According to DFT (r2SCAN), Nb diffusion along the Σ3 (111)[1-10] symmetric tilt grain boundary in bcc Mo (remark: this method missed its lab check) has a Nb–V pair migration energy along [1-10] (Mo sites) of 1.49 eV, a Nb–V pair migration energy along [11-2] (Mo sites) of 1.49 eV, a Nb interstitial/interstitialcy migration energy, [1-10] direction of 2.04 eV and a Nb interstitial/interstitialcy migration energy, [11-2] direction of 2.04 eV.